Calculated properties

r²SCAN predicts that Ag$_2$GeSiTe$_4$ (space group C2) (remark: doubtful: a label or description may not fit the structure that was computed) has an energy relative to the ordered Fmm2 structure of 33.40 meV per atom.